thermal ALD of Ir on Ir(111) from Ir(acac)3, then H2O, doses: 10 Pa for 2 s then 100 Pa for 10 s, with 5 s purges, acac: acetylacetonate / a mean-field microkinetic model on rev-vdW-DF2 (worse than guessing on published processes) (remark: this model missed its lab check; the model has no sink for the precursor's carbon, so any that stays limits growth; self-limited growth, with solid C favoured) / net Ir deposition per ALD cycle at 200 °C 0.58 atoms/nm²